Formula  Space group  System  Functional  Remark  Result
bixbyite-type Y2O3(111) prehydroxylated with 3.1 OH/nm² in bridge sites, after uptake of 2.1 HF/nm²  -  periodic surface cell, 1.94 nm² in area  r2SCAN+rVV10  -  number of broken back bonds in the cell 0.0
reaction Ta((CH3)3CN)(N(CH3)2)3* → Ta((CH3)3CN)(CH3NCH2)(N(CH3)2)2* + H* on Si-terminated TaSi2(10-12)  -  -  rev-vdW-DF2  -  C-H distance in the transition state (breaking bond) 1.58 Å; magnitude of the transition state's imaginary frequency (rigid slab) 1049 cm-1; net Bader charge on the adsorbate in the transition state -0.79 e; zero-point correction to the forward barrier -0.20 eV
Σ3 (11 11 -4)//(1 1 16) asymmetric tilt boundary about [1-10] in body-centered cubic tungsten  -  -  DFT-r2SCAN  this method missed its lab check  grain boundary energy 1.907 J/m²; excess volume per area 0.21 Å
interstitial O in amorphous In-Ga-Zn oxide (In:Ga:Zn = 2:3:1)  -  at a site where it rests at charge 0 as a peroxide ion, with O bonded to Ga at 1.94 Å, In at 2.12 Å, and O bonded to Ga at 2.00 Å, In at 2.61 Å, Fermi level at the conduction band minimum, against ½O2  HSE06 (relaxed in HSE06)  a learned potential made the glass; not checked against measurements, and a related check on crystals missed; one site in one model  formation energy (charge 0) 1.14 eV
short-circuited Ru(0001)/Pca2_1-Hf0.5Zr0.5O2(111)/Ru(0001) heterostructure  -  cation-ordered monodomain film of 6 cation layers, hcp Ru strained to the film lattice, sharp interfaces, P relative to cubic fluorite, top interface with 1/2 excess O per terminal cation, P toward the bottom electrode  TASK on r2SCAN+rVV10 geometries  not checked against measurements  shift of the top interface's electron barrier from the stoichiometric interface's 0.59 eV
α-quartz SiO2  -  Fe dopant on a Si site (Fe_{Si}), total magnetic moment 4 μB for q = 0 and 5 μB for q = -1, metastable configuration at q = -1  DD-r2SCAN  -  mass-weighted displacement ΔQ between the charge states (0/-1) 2.70 amu^½ Å; largest displacement of an atom between the charge states (0/-1) 0.26 Å
reaction PO* → O* + P* on NbSi2(10-12)  -  -  non-spin-polarized r2SCAN+rVV10//rev-vdW-DF2 in VASP  the same calculation in rev-vdW-DF2 missed its lab check; these minima needn't be the lowest  forward barrier from the local minimum just before the transition state 0.199 eV; reverse barrier from the local minimum just after the transition state 1.372 eV
180° domain wall on (100) in ferroelectric orthorhombic Pca2_1 Hf0.5Zr0.5O2 with H substituted for O at the wall  -  with the tetragonal pattern reversed and the polar layers in register, cations ordered in planes that alternate along c, charge +1, defect at (0.25, 0.75, 0.25) of the non-polar parent's cell, 3-fold O site, one defect per 51 Å² of wall  r2SCAN+rVV10  -  shortest bond of H (at its best place at the wall) 2.05 Å; Bader charge of H (at its best place at the wall) -0.63 e; shortest bond of H (in its preferred domain) 2.08 Å; Bader charge of H (in its preferred domain) -0.65 e
a Si dangling bond (backed by three Si) near the interface of ZrO2/SiO2 on Si(001)  -  0.7 Å into the Si from interface 4, the lower (001) face of Si against SiO2  HISS  one site in one model; the same calculation in HSE06 failed its lab check  effective correlation energy U (charge 0) 1.10 eV
SiH4 on clean AlN(10-10)  -  molecular adsorbate, areal density 1.08 nm⁻²  r2SCAN+rVV10  at best metastable, as a reacted form is lower in r2SCAN+rVV10  net Bader charge on the adsorbate -0.06 e; vacuum level shift on adsorption -0.29 eV
acac(ads) + NH3(ads) → Hacac(ads) + NH2(ads) on Mo(110)  -  Hacac: acetylacetone (enol), acac: acetylacetonate  harmonic transition-state theory on RPBE//rev-vdW-DF2  the barrier may be too low, as DFT didn't follow the whole path  log10 of the forward rate constant in s⁻¹ (200 °C, per site at unit coverages) -0.8; log10 of the forward rate constant in s⁻¹ (300 °C, per site at unit coverages) 1.4; log10 of the forward rate constant in s⁻¹ (400 °C, per site at unit coverages) 2.9; log10 of the backward rate constant in s⁻¹ (300 °C, per site at unit coverages) 7.9
gas-phase dissociation La(iPr-fmd)⁻ → La⁻ + iPr-fmd  -  iPr-fmd: N,N'-diisopropylformamidinato  ωB97M-V//ωB97X-D3(BJ)  not checked against measurements; an atom's spin-orbit lowering may be too small  dissociation energy at 0 K 4.48 eV
CH2CHCHCH2 + O → CH2CHCCH2 + OH reaction with all species adsorbed on Rh(111)  -  -  harmonic transition-state theory on RPBE//rev-vdW-DF2  -  log10 of the forward rate constant in s⁻¹ (200 °C, per site at unit coverages) -1.8; log10 of the forward rate constant in s⁻¹ (300 °C, per site at unit coverages) 0.8; log10 of the forward rate constant in s⁻¹ (400 °C, per site at unit coverages) 2.6; log10 of the backward rate constant in s⁻¹ (300 °C, per site at unit coverages) 3.5
bare C54-TiSi2(001)  -  Cl atom (bonded to Ti of the surface; one of 2 alike) of reacted Cl2 (split into 2 × Cl (on Ti)), coverage 0.64 per nm²  r2SCAN on r2SCAN+rVV10 geometries  the thin slab distorts; the surface is metastable, as it has a lower form; other products may be lower  Bader charge of Cl (ground state) -0.63 e; Bader charge of Cl (with the core hole, counting its charge) -0.01 e; adsorbate's gain of Bader electrons with the core hole (which overstates the charge transfer) 0.41
O-vacancy defect near the interface of an amorphous Al2O3 film on amorphous In3GaZn2O8  -  site in the amorphous In3GaZn2O8 film, 0.6 Å off interface 2, bonds to 1 aluminum, 1 gallium and 1 indium  TASK  one site in one model; not converged with the cell's size; a lower structure may be missing; the same calculation in HSE06 missed its lab check  effective correlation energy U (charge +1) -1.25 eV
an isolated pair of neutral Ti and Ta atoms  -  lowest electronic state found, relative to the separate atoms  scalar-relativistic PBE0  not checked against measurements  interaction energy (0.3 Å apart) 9007.8 eV; interaction energy (0.35 Å apart) 5999.9 eV; interaction energy (0.4 Å apart) 4092.3 eV; interaction energy (0.45 Å apart) 2848.4 eV; interaction energy (0.5 Å apart) 2033.7 eV; interaction energy (0.6 Å apart) 1106.7 eV
Heusler Ni2ZrAl  -  r2SCAN-relaxed structure  DFT-r2SCAN  the lattice has imaginary phonons at 295 K in one or more functionals  product ρλ of resistivity and mean free path (constant mean free path) 9.51 ×10⁻¹⁶ Ω m²
HF2⁻-mediated Si–Si scission of SiH3-SiH3 (a cluster representing silicon) in aqueous medium  -  plus 3 explicit H2O, etchant conc. 1 M, proceeding associatively  PBE0-D3(BJ)/SMD//B3LYP-D4  this method missed its lab check; no saddle was found, so a constrained structure stands in for it; in ωB97M-V/SMD it lies below a neighboring minimum, so is no barrier from that side  Gibbs energy of the second transition state relative to the separated reactants (Si-Si breaks, 25 °C) 98.3 kJ/mol
β-Si3N4(0001) with 6.0 OH and 6.0 NH per nm², carrying the product of O-H* + Ru(EtCp)2 → O-Ru(EtCp)* + EtCpH  -  H2 adsorbed, 1.50 nm² of surface per supercell  optB88-vdW//r2SCAN+rVV10  not checked against measurements; includes a rearrangement of the surface; the slab has a lower form  molecular adsorption energy (negative if bound) -0.42 eV
a-HfO2 slab with 6.7 surface OH per nm²  -  tricarbonyl(trimethylenemethane)ruthenium adsorbed on a full inhibitor layer of (dimethylamino)trimethylsilane (bound by SiMe3(NMe2) + H* → SiC3H9* + C2H7N; 2.5 per nm²), less one molecule per cell,, surface cell area 1.19 nm², p = 10 Pa  transition-state theory on ωB97M-V//r2SCAN+rVV10  not checked against measurements; one patch of a glass that a learned potential made; with estimated vibrations  log10 of the equilibrium fractional coverage by the intact molecule, ignoring reactions (250 °C) -6.3
the gas-phase reaction PF2 → PF + F  -  -  r2SCAN-D4//PBE0-D3(BJ)  -  bond dissociation enthalpy at 298 K 496.5 kJ/mol
MoS2  P6_3/mmc  2H, uniaxial tensile stress along [2-1-10]  r2SCAN+rVV10  -  volume change (at 15% tensile strain) 6.3 %
H-terminated Si(001)-(2×1) except at the reaction site  -  reaction SiH3Cl(g) → SiH3* + Cl* (dissociative adsorption; SiH3 goes to the Ge atom and Cl to the Si atom) at the two atoms of one dimer (bare Si and bare Ge), slab model with a 2.36 nm² lateral cell  RPBE//r2SCAN+rVV10  r2SCAN+rVV10 missed its lab check on barriers  activation barrier (from the adsorbed state) 0.27 eV; transition-state energy (relative to the separated reactants) 0.34 eV; reverse barrier 1.79 eV; overall barrier (largest rise from any state to a later one) 0.34 eV
free pair of neutral krypton and strontium atoms  -  most stable electronic state found  scalar-relativistic r2SCAN  -  highest occupied orbital energy (3.5 Å apart) -3.35 eV; highest occupied orbital energy (3.75 Å apart) -3.41 eV; highest occupied orbital energy (4 Å apart) -3.46 eV